Calculated properties

CH3CNHCH3(ads) → CH3CNHCH2(ads) + H(ads) on the Ru(10-15) surface by rev-vdW-DF2 (remark: not checked against measurements) → reaction energy at infinite separation of the adsorbed species -0.30 eV
MoHF5* + H* → MoF5* + H2* step on the (110) surface of Mo by RPBE//rev-vdW-DF2 (remark: this method puts whole depositions too far uphill) → reaction energy at infinite separation of the adsorbed species 0.06 eV
the reaction Al(CH3CH(CH2)CH3)3Cl* + CoCl* → Al(CH3CH(CH2)CH3)2Cl* + Co(CH3CH(CH2)CH3)Cl* on Al/Co-terminated CoAl(110) by RPBE//rev-vdW-DF2 (remark: this method puts whole depositions too far uphill; the program warned about an electronic state) → reaction energy at infinite separation of the adsorbed species -0.25 eV
SiN* → N* + Si* on Rh(211) by optB88-vdW//rev-vdW-DF2 (remark: not checked against measurements) → reaction energy at infinite separation of the adsorbed species -0.56 eV
a-SiO2 slab with 4.1 surface OH per nm², reaction O-[C5H13O2Si]* + MoOCl4 → O-MoCl4(O[C5H13O2Si])* at a full inhibitor layer of trimethoxy(propyl)silane (bound by Si(nPr)(OMe)3 + H* → SiC5H13O2* + CH4O; 2.8 per nm²), less one molecule per cell,, 1.45 nm² supercell by r²SCAN+rVV10 (remark: not checked against measurements; one patch of a glass that a learned potential made; the slab has a lower form) → reaction energy from the separated reactants to the adsorbed products 0.01 eV
the reaction CH* → C* + H* on W(110) by RPBE//rev-vdW-DF2 (remark: not checked against measurements) → reaction energy at infinite separation of the adsorbed species 0.25 eV